Compound  Space group  Method  Transverse acoustic velocity vT in polycrystalline form [km/s]  Debye temperature from elastic constants [K]
MnCo3Ga4  P4/mmm  PBEsol  2.974  435.1
ScAgHfS4  Imma  PBEsol  2.230  270.3
LaSi3Ge2  Imm2, No. 44  PET-OMAD-S (machine-learned potential)  3.009  374.4
Ga2Fe2Rh3Co  Fmmm, No. 69  MACE-MPA-0 (machine-learned potential)  2.813  395.3
TiGeO4  I-4m2, No. 119  PET-OMAD-S (machine-learned potential)  3.831  575.1
SnBaF4  Amm2, No. 38  PBEsol+D3  1.950  248.3
Ag2PbSiS3Se  P1, No. 1  HISS  1.510  176.2
Mg4CdZnO6  C2/m  PBEsol  4.063  624.0